Simulation summary

| formula | symmetry | system | functional | remark | result | measured |
|---|---|---|---|---|---|---|
| NiCr2S4 | Fd-3m, #227 | keeping the NiRh2S4 lattice | DFT (PBEsol) | doubtful | electronic density of states near the Fermi level (within about 0.4 eV) 0.530 states/eV per atom; DOS spin polarization near E_F 61.01 %; largest atomic spin magnetic moment 2.491 μ_B | unstrained NiCr2S4 (monoclinic, C2/m): ordered moment 2 μB (for Cr, neutron diffraction) |
| CoNi5Si6 | Pmm2 | - | DFT (r2SCAN) | - | electronic density of states near the Fermi level (within about 0.4 eV) 0.257 states/eV per atom | - |
| CaPd4O8 | R-3m, #166 | keeping the BaPd4O8 lattice | DFT (PBEsol) | - | electronic density of states near the Fermi level (within about 0.4 eV) 0.709 states/eV per atom | - |
| Mg4HfZrFe2Rh8 | I4/mmm, #139 | - | DFT (PBEsol) | doubtful: the average over energy may be far from the value at the Fermi level itself, and can even change the other way | electronic density of states near the Fermi level (within about 0.4 eV) 0.376 states/eV per atom; DOS spin polarization near E_F -7.00 % | - |
| La2CuP2O | C2/m, #12 | -1.5% (001) biaxial strain, out-of-plane dimension fixed | WC | - | electronic density of states near the Fermi level (within about 0.4 eV) 0.157 states/eV per atom | - |
| InGaAl10N10As2 | P1, #1 | [100] axis strained by +3%, remaining dimensions unchanged | DFT (r2SCAN) | - | electronic density of states near the Fermi level (within about 0.4 eV) 0.042 states/eV per atom; energy relative to the unstrained structure 8.626 meV/atom; stress along the uniaxial loading direction (positive for tension) 7.269 GPa | - |
| Sc4CSeS2 | F222, #22 | - | r2SCAN+D3(BJ)-ATM | - | electronic density of states near the Fermi level (within about 0.4 eV) 0.357 states/eV per atom; ΔE relative to the I4/mmm configuration 18.58 meV/atom | - |
| Sc3Co2Zn | P4/mmm, #123 | ferromagnetic | DFT (PBEsol) | - | electronic density of states near the Fermi level (within about 0.4 eV) 0.611 states/eV per atom; DOS spin polarization near E_F 5.63 %; largest atomic spin magnetic moment 0.343 μ_B | - |
| TaNb6WC4 | P3m1 | -0.5% biaxial strain in the (0001) plane | r2SCAN-L | - | electronic density of states near the Fermi level (within about 0.4 eV) 0.413 states/eV per atom | - |
| Zr4PtIn2Ga | P4/mmm, #123 | - | DFT (PBEsol) | - | electronic density of states near the Fermi level (within about 0.4 eV) 0.702 states/eV per atom; ΔE relative to the I4/mmm configuration -22.57 meV/atom | - |
| MnCo2Al | P4/mmm | - | mBEEF | doubtful: the average over energy may be far from the value at the Fermi level itself, and can even change the other way | electronic density of states near the Fermi level (within about 0.4 eV) 0.620 states/eV per atom | - |
| titanium aluminum carbide 312 | P63/mmc, #194 | -1% isotropic strain within the (11-20) plane | TM | - | electronic density of states near the Fermi level (within about 0.4 eV) 0.310 states/eV per atom; energy relative to the unstrained structure 3.386 meV/atom; avg. in-plane stress (+ = tension) -4.010 GPa | - |